Calculated properties

Ge on the Al sublattice at the Σ5 (310)[001] symmetric tilt GB of θ-phase CuAl2, substituting for Al 2.2 Å from the boundary plane, one solute atom per 0.91 nm² | r2SCAN (remark: not checked against measurements) | segregation energy from a substitutional site in bulk CuAl2 (negative if bound) 0.04 eV